DFT results

crystal; system; functional; remark; log10 of the forward rate constant (s⁻¹) from the ZPE-corrected barrier at 125 °C; log10 of the forward rate constant (s⁻¹) from the ZPE-corrected barrier at 400 °C; zero-point-corrected log10 of the reverse reaction rate in s⁻¹ at 125 °C; zero-point-corrected log10 of the reverse reaction rate in s⁻¹ at 400 °C
O vacancy near the Al₂O₃/cation-terminated In₀.₅Ga₀.₅As(001) interface; 1.0 Å into the amorphous Al2O3 from interface 1, the upper cation-terminated (001) face of In0.5Ga0.5As against Al2O3, total charge 0, reaction: the O vacancy + H2 → 2 H on its cations; RPBE + transition-state theory with a kT/h prefactor; "one path at one site in one model; not checked against measurements"; 9.1; 10.9; -4.4; 2.9
regular Si-O bond adjacent to the Al₂O₃/Si(001) interface; 0.0 Å into the Si from interface 1, the upper (001) face of Si against Al2O3, total charge 0, reaction: Si-O + HF → Si-F + H-O; HISS + transition-state theory with a kT/h prefactor; "one path at one site in one model; not checked against measurements"; -18.6; -5.5; 0.1; 5.5